First-principles data

With DFT-PBEsol, we obtain for the (110) surface of HfZrO4 (I41/a) (3.6 Å film) an electron affinity of 2.44 eV.

With DFT-r2SCAN, we obtain for a sheet of skippenite (Bi2Se2Te) (R-3m) (3 layers) an electron affinity of 4.75 eV.

Calculations on the (010) facet of Cd2ZnS2Se (Cm, no. 8) (4.0 Å thick film) with DFT (LDA) yield an electron affinity of 3.94 eV.

With DFT-r2SCAN, we obtain for a nanosheet of BiP2V3C6 (remark: doubtful) an electron affinity of 5.81 eV.